Within hybrid DFT (HSE06), the (110) facet of LaSb$_3$O$_9$ (space group Cmcm) (outermost layer half a layer of O, subsurface half a layer of Sb, half a layer of O and 2 O, from the bulk band edges) is found to have an electron affinity of 4.9 eV. Within r2SCAN with HSE06 band edges, a chlorine dopant on an oxygen site ($\mathrm{Cl_{O}}$) in SbO$_2$F (space group Cc) (Wyckoff position 4a at (0.07, 0.08, 0.75), chemical potentials set by the host's decomposition phases) (remark: further charges may be stable) is found to have a formation energy with Fermi level in mid gap of 1.94 eV.